First-principles data

Calculations on the gas-phase dissociation SbEt3 → SbEt2 + C2H5 with ωB97M-V//ωB97X-D3(BJ) (remark: not checked against measurements) yield a bond dissociation energy at 0 K of 2.37 eV.
Calculations on gaseous YI⁻ (anion of: yttrium monoiodide) with ωB97M-V//ωB97X-D3(BJ) yield a ground-state spin multiplicity of 2.
Calculations on chlorine replacing oxygen in tetragonal TiPbO3 (P4mm) (on the 1b site with 1 Ti neighbours at a mean 1.76 Å) with r2SCAN yield a distance from the Cl atom to its nearest neighbour, Ti (charge 0) of 2.39 Å and a displacement of the Cl atom from the lattice site (charge 0) of 0.01 Å.
With r2SCAN, we obtain for an H interstitial near where Al2O3 meets the (0001) face of GaN (1.3 Å into the GaN from interface 1, the Ga face, (0001), of GaN against Al2O3, bonded to 1 N at charge +1, bonded to 1 Ga at charge -1) (remark: one site in one model; the H stays a proton, with its electrons on the stack's own atoms; its depth differs with its charge; the same calculation in HSE06 missed its lab check) an effective correlation energy U (charge 0) of -0.88 eV.
With r²SCAN+rVV10, we obtain for a free-standing (-111) film of 5 cation layers cut from monoclinic (P21/c) ZrO2 (with 1 × (3 O replaced by 2 N) on each face per 44 Å² cell) (remark: not checked against measurements; the k-mesh can miss a band edge) an ionisation energy (mean of both faces) of 5.85 eV, an electron affinity (mean of both faces) of 2.06 eV and a calculated band gap (counting any surface states) of 3.8 eV.
With transition-state theory on r²SCAN-D4//PBE0-D3(BJ), we obtain for the gas-phase reaction Sn(nPr)4 → SnH(nPr)3 + propene (remark: not checked against measurements) a log10 of the high-pressure rate constant in s⁻¹ (200 °C) of -17.2, a log10 of the high-pressure rate constant in s⁻¹ (300 °C) of -11.7 and a log10 of the high-pressure rate constant in s⁻¹ (400 °C) of -7.8.
Calculations on Hf on the Al site at the 180° domain boundary on the (10-10) plane in wurtzite AlN (the zigzag inversion boundary IDB*, at +4% biaxial strain across the polar axis, charge +1, one defect per 94 Å² of wall) with r²SCAN on r²SCAN+rVV10 geometries (remark: not checked against measurements; uncorrected for its images' field, which can attract the wall) yield a binding energy to the wall (positive if they attract) of 0.109 eV and a size of its energy difference between the two domains of 0.000 eV.
Calculations on AlRu(210) surface (Pm-3m) (16.0 Å slab, relaxed in the 1×1 cell, cut between atomic planes 0.67 Å apart, with Ru outermost on one side and Al on the other, on the side cut with Ru outermost, for the Al atom 1.96 Å below the outermost atom) with r2SCAN (remark: r2SCAN probably overstates the clean faces' magnetism) yield an outward displacement from the bulk site of -0.13 Å, a lateral displacement from the bulk site of 0.05 Å, a Bader charge of 2.07 e, a shortest Al-Ru distance of 2.516 Å and an atomic magnetic moment of 0.02 μB.
Calculations on an O vacancy near the interface of amorphous Al2O3 on amorphous In3GaZn2O8 (6.7 Å into the amorphous In3GaZn2O8 from interface 2, total charge 0, reaction: the O vacancy + H2 → 2 H on its cations) with r²SCAN+rVV10 + transition-state theory with a kT/h prefactor (remark: one path at one site in one model; an end point may not be fully relaxed; more than one step, with one saddle converged; not checked against measurements) yield a log10 of the zero-point-corrected reverse rate per second (at 125 °C) of 4.5 and a log10 of the zero-point-corrected reverse rate per second (at 400 °C) of 8.2.
Calculations on Mg-substituted m-phase HfO2 (P21/c) with a Mg cation fraction of 3.12% and a compensating O-vacancy fraction of 1.56% (clamped to the polar phase's (111) plane at +2% biaxial strain, in its own lowest orientation, one quasi-random Hf31MgO63 cell) with HSE06 on r²SCAN+rVV10 geometries (remark: not checked against measurements) yield an energy relative to the polar Pca21 film of -2.9 meV per formula unit.
Calculations on an unsupported 4-cation-layer (010) slab cleaved from ferroelectric o-HfO2 (Pca21) (polar axis c, with 2 H2O taken up on each face per 26 Å² cell) with HSE06 on r²SCAN+rVV10 geometries (remark: this method missed its lab check; sensitive to the arrangement of H; the k-mesh can miss a band edge) yield an ionisation energy (from the bulk band edge, mean of both faces) of 8.05 eV.
Calculations on one Sn atom on free-standing monolayer 1H-MoS2 with two neighbouring empty S columns with RPBE on r²SCAN+rVV10 geometries (remark: the same calculation in r2SCAN+rVV10 missed its lab check) yield an energy relative to the free atom (at the transition state for passing through) of 0.25 eV and an energy relative to an adatom on the pristine sheet (at the transition state for passing through) of 0.88 eV.